First-principles data

WC predicts that L10 TaIr has a computed energy gap of 0.00 eV.
DFT-r2SCAN predicts that Pb2GeSiTe8 (space group C2/m) has a density of 6.098 g/cc, an average nearest-neighbor distance of 2.960 Å, a unit-cell edge length a of 17.53 Å, a lattice parameter b of 8.163 Å, a c-axis lattice parameter of 5.852 Å and a conventional unit-cell parameter β of 92.40 degrees.
DFT-PBEsol predicts that IrRhPt10 (space group C2/m) (+4.5% (001) biaxial strain, out-of-plane dimension fixed) (remark: without LO-TO splitting) has a highest phonon wavenumber at q = 0 (without LO–TO splitting) of 161 cm⁻¹.
DFT-HSE06 gives TaSn (space group I4/mmm) an atomic volume of 22.3 A^3/atom.